DFT results

| formula | case | functional | a_iso(¹⁷O) [MHz] | ¹⁷O anisotropic HFCC A_aniso (A∥ = A_iso + 2A_aniso) [MHz] | ¹⁷O nuclear quadrupole coupling e²Qq/h [MHz] | η_EFG | Voronoi spin population of the atom [electrons] | atomic s spin population ρ_s (PAW sphere) [electrons] |
|---|---|---|---|---|---|---|---|---|
| monoclinic hafnium oxide | nearest-neighbor Ti_Hf–Sn_Hf pair, charge -1, spin 1/2, about C1 symmetry, nucleus: O with 1 Hf at 2.01 Å, 1 Ti at 2.04 Å and 1 Sn at 2.08 Å, 2.04 Å from the atom with the most spin | HSE06 hybrid DFT | 4.70 | -1.60 | 1.94 | 0.88 | 0.012 | -0.001 |